[r2SCAN] Si₃N₄ (trisilicon tetranitride), recoiling N atom, beta-Si₃N₄ lattice, 182 atoms, 0 K, site with 3 Si nearest neighbours and on no triad axis, [0.21 -0.78 0.57 1] knock-on at 27° to an outgoing bond vector, extrapolating to pass 0.8 Å from a Si site after 1.5 Å, single run at recoil energy 24.8 eV (remark: not checked against measurements): stored energy of the relaxed damage = 9.93 eV
[r2SCAN molecular dynamics] cubic SiC (carborundum) [F4̄3m], recoiling C atom, 184-atom cell, T = 0 K, struck atom bound to 4 Si atoms, initial momentum tilted about 3° from [111] and 68° from the direction of a bonding partner, Si atom 3.2 Å forward along the recoil axis at a lateral offset of 1.6 Å (remark: not checked against measurements): stored defect energy after relaxation (20.6 eV PKA) = 6.45 eV, stored defect energy after relaxation (22.6 eV PKA) = 11.46 eV, stored defect energy after relaxation (24.8 eV PKA) = 11.46 eV